NOF3 (trifluoroamine oxide) [Pa-3, #205] by r2SCAN+rVV10 → formation energy -0.61 eV per atom
Cr3SiB4 [Pmmm] by r2SCAN → formation energy -0.32 eV per atom
NbSbO5 [Cc, #9] by HSE06 → formation energy -2.01 eV per atom
Li5US5 [C2/m, #12] by r2SCAN → formation energy -1.54 eV per atom